DFT results

compound	system	theory	remark	equilibrium charge state for any Fermi level position in the Si gap [e]
interstitial O near the interface of SiO2 on Si(001) under 1.5% biaxial compression	6.0 Å into the amorphous SiO2 from interface 1, bonded to 2 Si at charge 0, bonded to 2 Si at charge -2	DFT-HSE06	one site in one model; shallow levels aren't counted; probably a metastable form; the defect moves or rebonds away from this site; its depth differs with its charge	-2